Task: estimate the MACE-MPA-0 (machine-learned potential) result for Hg2Nb2O7 (Fd-3m) (-0.5% biaxial strain in the (001) plane).
Answer: energy relative to the unstrained cell 0.439 meV/atom and mean in-plane stress, positive in tension -1.038 GPa

Task: estimate the LAK result for MoCr3O8 (P2/m, No. 10) (-0.8% uniaxial strain parallel to [001]).
Answer: magnetic moment 0.62 μB per atom

Q: What does rev-vdW-DF2 give for Sn4PtSe10 (P-3m1)?
A: The lattice constant a is 3.854 Å, the lattice constant c is 29.05 Å, the density is 6.485 g/cm³ and the mean distance to the nearest neighbour is 2.706 Å.

Q: What does PBE+D4 give for a sheet of P?
A: The mean in-plane Young's modulus of the sheet is 57.72 N/m.